First-principles data

orthorhombic InBeN(0 0 1) slab (#64), 5.0 Å slab by PBEsol -> conduction band minimum below the vacuum level 3.45 eV